crystal	case	functional	remark	NQCC C_Q for Ga-71 [MHz]
amorphous InGaZnO4	Ga atom (bonded to 5 O; 3.88 Å from the defect) at an O vacancy (charge 0; the missing O was bonded to 3 In and 1 Zn; nearest metals In at 1.3 Å, In at 2.1 Å, Zn at 2.2 Å, In at 2.9 Å and Ga at 3.0 Å)	HSE06 on r2SCAN geometries	such values missed their lab check; a learned potential made the glass	-23.9